{"formula": "NiPt(10-10) surface", "sg": "R-3m, #166", "case": "5.4 Å thick film", "xc": "GGA-PBEsol", "electronic DOS in a window of about ±0.2 eV centered on the Fermi energy [states/eV per atom]": 1.619, "spin polarisation of the electronic states near the Fermi level [%]": -58.75, "max. atomic spin moment ms [μ_B]": 0.904}
{"formula": "NiCu(001) surface", "sg": "C2/m, #12", "case": "16.8 Å thick film", "xc": "AM05", "remark": "doubtful", "electronic DOS in a window of about ±0.2 eV centered on the Fermi energy [states/eV per atom]": 1.163}
{"formula": "CoAgAl₂(110) surface", "sg": "P4/mmm, #123", "case": "8.1 Å thick film", "xc": "r²SCAN", "electronic DOS in a window of about ±0.2 eV centered on the Fermi energy [states/eV per atom]": 0.371, "max. atomic spin moment ms [μ_B]": 1.294}
{"formula": "FeSe", "sg": "P4/nmm, #129", "case": "isolated sheet, number of layers: 3", "xc": "LDA", "remark": "doubtful", "electronic DOS in a window of about ±0.2 eV centered on the Fermi energy [states/eV per atom]": 0.746}